Simulation summary

[PBEsol] CuAl5 [Pmmm], (110) surface, 6.7 Å film: surface formation energy = 0.94 J/m2